With AM05, we obtain for ScNiAs (F-43m) (remark: without LO-TO splitting) a highest Γ-point phonon frequency of 270 cm⁻¹. With r²SCAN, we obtain for SrBi2O6 (P-31m) (+4.5% biaxial strain in the (10-10) plane, other dimensions held) (remark: without LO-TO splitting) a highest Γ-point phonon frequency of 541 cm⁻¹. With MACE-MPA-0 (machine-learned potential), we obtain for Pb5STe4 (R-3m) (remark: without LO-TO splitting) a highest Γ-point phonon frequency of 204 cm⁻¹. Calculations on AuF2 (Cmce) (+1% uniaxial strain along [001]) with vdW-DF2 (remark: doubtful: the differences between the cells may be largely numerical noise or rounding; without LO-TO splitting) yield a highest Γ-point phonon frequency of 429 cm⁻¹. With MACE-MPA-0 (machine-learned potential), we obtain for ZrAu2 (I4/mmm) (remark: without LO-TO splitting) a highest Γ-point phonon frequency of 163 cm⁻¹. Calculations on NbAg4 (I4/m) with r²SCAN (remark: without LO-TO splitting) yield a highest Γ-point phonon frequency of 180 cm⁻¹. With HISS, we obtain for Ta2Tl (I4/mmm) (remark: without LO-TO splitting) a highest Γ-point phonon frequency of 162 cm⁻¹. With HSE06, we obtain for W2SiGe (P2/m) (remark: without LO-TO splitting) a highest Γ-point phonon frequency of 379 cm⁻¹. With r²SCAN, we obtain for CsScS2 (P6_3/mmc) (under uniaxial strain of -3% in the [1-100] direction) (remark: without LO-TO splitting) a highest Γ-point phonon frequency of 372 cm⁻¹. With Stillinger-Weber (force field), we obtain for HgZn2Te3 (P3m1) (remark: without LO-TO splitting) a highest Γ-point phonon frequency of 271 cm⁻¹. Calculations on Ga4PAsSb2 (R3m) (P = 6 GPa) with SevenNet-l3i5 (machine-learned potential) (remark: without LO-TO splitting) yield a highest Γ-point phonon frequency of 375 cm⁻¹. Calculations on trichromium silicide (Cr3Si) (Pm-3n) with SOGGA (remark: without LO-TO splitting) yield a highest Γ-point phonon frequency of 434 cm⁻¹. With PBEsol, we obtain for Y5Te (P4/mmm) (remark: without LO-TO splitting) a highest Γ-point phonon frequency of 160 cm⁻¹. Calculations on NaPd3B (P6/mmm) with PET-OMAD-S (machine-learned potential) (remark: without LO-TO splitting) yield a highest Γ-point phonon frequency of 609 cm⁻¹. Calculations on Ag5Pb (R32) with HSE06 (remark: without LO-TO splitting) yield a highest Γ-point phonon frequency of 136 cm⁻¹. With r²SCAN, we obtain for Ga2Si2O7 (C2/m) (remark: without LO-TO splitting) a highest Γ-point phonon frequency of 1234 cm⁻¹. With HSE06, we obtain for CsKAgSb (P2_1/m) (biaxially strained by -1.2% in the (001) plane) (remark: without LO-TO splitting) a highest Γ-point phonon frequency of 188 cm⁻¹. With PET-OMAD-S (machine-learned potential), we obtain for AuGa2AlAs4 (I-42m) (remark: without LO-TO splitting) a highest Γ-point phonon frequency of 329 cm⁻¹. Calculations on Hg4PbSe4Te (Imm2) with r²SCAN (remark: without LO-TO splitting) yield a highest Γ-point phonon frequency of 159 cm⁻¹. With LDA, we obtain for beta-Sn (I41/amd) (-1% biaxial strain in the (110) plane) (remark: without LO-TO splitting) a highest Γ-point phonon frequency of 137 cm⁻¹. Measurements on unstrained Sn (β-Sn, I41/amd) find a highest zone-centre phonon of 132.5 cm⁻¹ (Γ5 mode, neutron scattering). Calculations on lithium hexafluorophosphate (LiPF6) (Fm-3m) with PBEsol (remark: without LO-TO splitting) yield a highest Γ-point phonon frequency of 801 cm⁻¹. With rev-vdW-DF2, we obtain for AuAlS2 (Pccm) (remark: without LO-TO splitting) a highest Γ-point phonon frequency of 496 cm⁻¹. Calculations on Nb4Ge3Sn (Pm) with PET-OMAD-S (machine-learned potential) (remark: without LO-TO splitting) yield a highest Γ-point phonon frequency of 272 cm⁻¹. Calculations on AuAgBi4 (P4/mmm) with HSE06 (remark: without LO-TO splitting) yield a highest Γ-point phonon frequency of 100 cm⁻¹. With HSE06, we obtain for Ag3SbO4 (P-43n) (+2% uniaxial strain along [110]) (remark: without LO-TO splitting) a highest Γ-point phonon frequency of 719 cm⁻¹. Calculations on Lu2BiSbO6 (R3) with r²SCAN (remark: without LO-TO splitting) yield a highest Γ-point phonon frequency of 698 cm⁻¹. Calculations on Ag2AsOF5 (Imm2) with PBEsol (remark: without LO-TO splitting) yield a highest Γ-point phonon frequency of 763 cm⁻¹. Calculations on RbLi2F3 (Immm) with PBEsol (remark: without LO-TO splitting) yield a highest Γ-point phonon frequency of 461 cm⁻¹. Calculations on CsNa2Bi (Pmmn) (-1.5% uniaxial strain along [010], other dimensions held) with PBEsol (remark: without LO-TO splitting) yield a highest Γ-point phonon frequency of 180 cm⁻¹. Calculations on NaLi2As (R3m) with PET-OMat-S (machine-learned potential) (remark: without LO-TO splitting) yield a highest Γ-point phonon frequency of 430 cm⁻¹. With PBEsol, we obtain for La2PdZnAs2O2 (P-4m2) (remark: without LO-TO splitting) a highest Γ-point phonon frequency of 419 cm⁻¹. Calculations on Co4HfTaSi4 (Cmmm) with MACE-MPA-0 (machine-learned potential) (remark: without LO-TO splitting) yield a highest Γ-point phonon frequency of 512 cm⁻¹.